{"formula": "oxygen vacancy near the a-Al2O3/a-In3GaZn2O8 interface", "case": "0.4 Å into the amorphous Al2O3 from interface 2, at a site bonded to 2 Al + 2 Zn", "xc": "HISS", "remark": "one site in one model; shallow levels aren't counted; a lower structure may be missing", "stable charge state q for any EF in the a-In3GaZn2O8 gap [e]": 2}
{"formula": "interstitial H near the interface of amorphous HfO2 on amorphous In3GaZn2O8", "case": "0.6 Å into the amorphous HfO2 from interface 1, bonded to 1 O at charge +1, bonded to 2 Hf + 1 Zn at charge -1", "xc": "TASK", "remark": "one site in one model; shallow levels aren't counted", "stable charge state q for any EF in the a-In3GaZn2O8 gap [e]": 1}